First-principles data

We ran DFT (r2SCAN) on a Zr₃Cu gate electrode on amorphous Al₂O₃ (remark: a learned potential made the glass; this method failed a lab check: effective work function on HfO₂) and found that its Φm,eff is 3.81 eV. We ran DFT (r2SCAN) on HfSr on amorphous HfO2 (remark: a learned potential made the glass; this method failed a lab check: effective work function on HfO₂) and found that its Φm,eff is 3.32 eV. We ran DFT (r2SCAN) on a Ba₃Be gate electrode on amorphous HfO₂ (remark: a learned potential made the glass; this method failed a lab check: effective work function on HfO₂) and found that its Φm,eff is 3.32 eV. We ran DFT (r2SCAN) on a Pt₃Hf gate electrode on amorphous SiO₂ (remark: a learned potential made the glass) and found that its Φm,eff is 4.68 eV, its vacuum work function of the electrode cleaved from the insulator is 4.78 eV and its W_sep (unrelaxed) is 0.748 J m⁻². When a PdRh gate electrode on amorphous ZrO₂ is calculated with DFT (r2SCAN) (remark: a learned potential made the glass; this method failed a lab check: effective work function on HfO₂), the Φm,eff is 4.85 eV. When a MnTi gate electrode on amorphous HfO₂ is calculated with DFT (r2SCAN) (remark: a learned potential made the glass; this method failed a lab check: effective work function on HfO₂), the Φm,eff is 3.57 eV. When V3Hf on amorphous HfO2 is calculated with DFT (r2SCAN) (remark: a learned potential made the glass; this method failed a lab check: effective work function on HfO₂), the Φm,eff is 3.52 eV. We ran DFT (r2SCAN) on a ReZr gate electrode on amorphous Al₂O₃ (remark: a learned potential made the glass; this method failed a lab check: effective work function on HfO₂) and found that its Φm,eff is 3.66 eV. When a Ta₃Mo gate electrode on amorphous SiO₂ is calculated with DFT (r2SCAN) (remark: a learned potential made the glass), the Φm,eff is 3.98 eV, the vacuum work function of the electrode cleaved from the insulator is 3.85 eV and the W_sep (unrelaxed) is 2.28 J m⁻². We ran DFT (r2SCAN) on an In₃Zn gate electrode on amorphous HfO₂ (remark: a learned potential made the glass; this method failed a lab check: effective work function on HfO₂) and found that its Φm,eff is 3.91 eV. We ran DFT (r2SCAN) on a CoNi gate electrode on amorphous HfO₂ (remark: a learned potential made the glass; this method failed a lab check: effective work function on HfO₂) and found that its Φm,eff is 4.34 eV. When a LuNb gate electrode on amorphous Al₂O₃ is calculated with DFT (r2SCAN) (remark: a learned potential made the glass; this method failed a lab check: effective work function on HfO₂), the Φm,eff is 3.47 eV.